{"compound": "CsKH2Cl4", "space_group": "I422", "method": "HSE06 hybrid DFT", "lattice parameter a [Å]": 7.245, "unit-cell edge length c [Å]": 8.650, "mass density [g/cc]": 2.310, "mean nearest-neighbour (NN) spacing [Å]": 2.040}
{"compound": "NaCuS", "space_group": "F4̄3m, #216", "method": "DFT-LDA", "remark": "doubtful: the gap is so narrow that the bands may be crossed or inverted", "calculated electronic band gap [eV]": 0.0}
{"compound": "LaZrAg₂Sb₂", "space_group": "P3̄m1, #164", "method": "AM05", "volume [Å³/atom]": 23}
{"compound": "ScInN2", "space_group": "R-3m", "system": "+2.4% biaxial strain in the (0001) plane", "method": "DD-RSH-CAM", "calculated minimum vertical band gap [eV]": 3.016}
{"compound": "Ti₃Nb₃C₄Si₂", "space_group": "P3m1, #156", "method": "HSE06 hybrid DFT", "remark": "doubtful: it includes the strain energy of another functional's geometry", "formation enthalpy [eV per atom]": -0.8}
{"compound": "LaTaO₄", "space_group": "C2/m, #12", "system": "fixed LuTaO₄ cell", "method": "SOGGA11", "calculated electronic band gap [eV]": 4.0}
{"compound": "CsK2Sb", "space_group": "Fm-3m", "system": "-3% biaxial strain in the (001) plane", "measured": "unstrained CsK2Sb (Fm-3m): band gap 1.0 eV", "method": "BEEF-vdW", "calculated minimum vertical band gap [eV]": 0.873}
{"compound": "BeZnCd₂SeTe₃", "space_group": "Amm2, #38", "method": "AM05+U", "orientationally averaged effective hole mass (harmonic average) [m₀]": 0.217, "ΔH_mix relative to BeZn₃SeTe₃ (Amm2) and BeCd₃SeTe₃ (Amm2) [meV/atom]": 7.345}